1. SrPd2Zn (R-3m): BEEF-vdW near-Fermi-level density of states (DOS, window half-width ≈ 0.2 eV) 0.376 states/eV per atom, ⟨vF⟩ 6.727 10⁵ m/s
2. RhCu2Al4 (Cmmm): DFT (PBEsol) near-Fermi-level density of states (DOS, window half-width ≈ 0.2 eV) 0.249 states/eV per atom, G_VRH 84.97 GPa, Hill-averaged Young's modulus 211.7 GPa, VRH Poisson's ratio 0.246, longitudinal wave speed cL in a polycrystal 6.681 km/s, isotropic aggregate VS 3.879 km/s